{"compound": "fluorite-type PtSn2", "space_group": "No. 225", "method": "GGA-PBEsol", "density of electronic states g(E) within roughly 0.2 eV on either side of the Fermi level [states/eV per atom]": 0.361, "avg. Fermi velocity v_F [10⁵ m/s]": 9.013}
{"compound": "Fe2Co", "space_group": "R32", "system": "-0.75% biaxial strain in the (0001) plane", "method": "GGA-PBEsol", "a [Å]": 4.167, "lattice parameter c [Å]": 11.61, "theoretical density [g/cm³]": 9.743, "mean nearest-neighbour distance [Å]": 2.381, "shortest Fe nearest-neighbour distance [Å]": 2.380, "longest center-to-vertex distance in the Fe coordination polyhedron [Å]": 2.408}
{"compound": "ordered Sn0.625Ge0.375O", "space_group": "No. 8", "method": "rev-vdW-DF2", "cell volume per atom [Å^3/atom]": 16.9}
{"compound": "LuMn4Al8", "space_group": "No. 139", "system": "applied [110]–[001] shear of +3.6%", "method": "GGA-PBE", "density of electronic states g(E) within roughly 0.4 eV on either side of the Fermi level [states/eV per atom]": 0.643}
{"compound": "La6ZnAlC2", "space_group": "No. 123", "method": "GGA-PBEsol", "cell volume per atom [Å^3/atom]": 26.9}
{"compound": "GeSi2O6", "space_group": "No. 5", "method": "GGA-PBE", "avg. NN distance at the Ge site (4 neighbors) [Å]": 1.755}
{"compound": "LaHfN2", "space_group": "No. 123", "method": "GGA-PBEsol", "calculated energy gap [eV]": 0.00}
{"compound": "Y4PSe3", "space_group": "No. 221", "system": "with the lattice vectors of Y4PTe3", "method": "GGA-PBE", "mean nearest-neighbour distance [Å]": 3.027, "avg. NN distance at the Se site (6 neighbors) [Å]": 3.027}
{"compound": "CuZn3Sn2", "space_group": "Pmm2", "system": "+1.5% biaxial strain in the (100) plane", "method": "GGA-PBEsol", "density of electronic states g(E) within roughly 0.2 eV on either side of the Fermi level [states/eV per atom]": 0.307, "half-trace of the in-plane stress tensor (compression negative) [GPa]": 2.020}
{"compound": "TiTaC2", "space_group": "No. 166", "method": "GGA-PBEsol", "theoretical density [g/cm³]": 10.02, "mean nearest-neighbour distance [Å]": 2.182, "a [Å]": 3.098, "lattice parameter c [Å]": 15.13, "avg. NN distance at the Ta site (6 neighbors) [Å]": 2.201}
{"compound": "NbVC", "space_group": "No. 156", "system": "+3% equibiaxial strain in (11-20)", "method": "GGA-PBE", "density of electronic states g(E) within roughly 0.2 eV on either side of the Fermi level [states/eV per atom]": 0.532}
{"compound": "TiSi2NbC4", "space_group": "No. 156", "system": "-0.8% equibiaxial strain in (0001)", "method": "GGA-PBEsol", "cell volume per atom [Å^3/atom]": 11.7}
{"compound": "Pb2HfTiO6", "space_group": "No. 160", "method": "GGA-PBEsol", "effective mass of electrons [m_0]": 1.19}
{"compound": "In2GaAl3P6", "space_group": "Cm", "system": "+2% uniaxial strain along [010], other dimensions held", "method": "GFN1-xTB (tight binding)", "total energy per atom referenced to zero strain [meV/atom]": 3.273, "uniaxial normal stress (compression negative) [GPa]": 2.229}
{"compound": "vanadium disilicide", "space_group": "No. 139", "method": "r²SCAN", "density of electronic states g(E) within roughly 0.2 eV on either side of the Fermi level [states/eV per atom]": 0.385}
{"compound": "CuCdGaO3", "space_group": "No. 156", "method": "GGA-PBEsol", "cell volume per atom [Å^3/atom]": 11.0}
{"compound": "NaLiMn2Se4", "space_group": "No. 6", "method": "MACE-MPA-0 (machine-learned potential)", "cell volume per atom [Å^3/atom]": 24.0}
{"compound": "Ir4ZnAlB4", "space_group": "No. 12", "method": "vdW-DF2", "remark": "doubtful: it includes the strain energy of another functional's geometry", "ΔH_f [eV per atom]": -0.25}
{"compound": "Li4Tl2CSe", "space_group": "No. 166", "method": "GGA-PBE", "ΔH_f [eV per atom]": 0.04}
{"compound": "LiBiCl4", "system": "sheet", "method": "r²SCAN", "electron affinity (EA) [eV]": 4.39}
{"compound": "ordered GaSe0.75S0.25", "space_group": "No. 187", "method": "PBE+D3(BJ)", "cell volume per atom [Å^3/atom]": 23.6}
{"compound": "ordered Ge1.5Si1.5N4", "space_group": "No. 166", "method": "PET-OMAD-S+D3(BJ) (machine-learned potential)", "remark": "without LO-TO splitting", "highest-frequency Γ mode without LO–TO splitting [cm^-1]": 923}
{"compound": "BaMg4Si3", "space_group": "No. 123", "method": "GGA-PBEsol", "ΔH_f [eV per atom]": -0.30}
{"compound": "2H beta-gallium selenide", "system": "applied [1-100]–[0001] shear of +1.12%", "method": "PBE+D3(BJ)", "hole effective mass (harmonic mean over directions) [m_0]": 0.216, "total energy per atom referenced to zero strain [meV/atom]": 0.091, "shear stress [GPa]": 0.111, "experiment": "unstrained GaSe (hexagonal, P63/mmc): hole mass 0.2 m_e (along c)"}
{"compound": "V2TaNbO8", "space_group": "No. 12", "system": "+3% equibiaxial strain in (100)", "method": "GGA-PBEsol", "net magnetic moment μ [μB/atom]": 0.32}
{"compound": "Zn2FeGaO5", "space_group": "P63/mmc", "method": "PBE+U", "ΔH_f [eV per atom]": -1.81}
{"compound": "LiBGeO4", "space_group": "No. 82", "method": "r2SCAN+D3(BJ)", "remark": "doubtful", "hole effective mass (harmonic mean over directions) [m_0]": 3.862}
{"compound": "SrCaTi2O6", "space_group": "Cmmm", "system": "+2% biaxial strain in the (001) plane, other dimensions held", "method": "r²SCAN", "calculated lowest direct bandgap [eV]": 2.412}
{"compound": "Ti3MoRuCo", "space_group": "P4mm", "method": "DFT-LDA", "net magnetic moment μ [μB/atom]": 0.00}
{"compound": "AlBP2", "space_group": "No. 164", "system": "at 1.5 GPa", "method": "PBE+D3(BJ)", "cell volume per atom [Å^3/atom]": 14.1}
{"compound": "CuF2", "system": "sheet, on the lattice of AgF2", "method": "DFT-LDA", "vacuum work function [eV]": 7.61}
{"compound": "2H-aluminum nitride", "system": "+2% uniaxial strain parallel to [0001]", "method": "PET-OMat-S (machine-learned potential)", "total energy per atom referenced to zero strain [meV/atom]": 4.358, "uniaxial normal stress (compression negative) [GPa]": 6.657}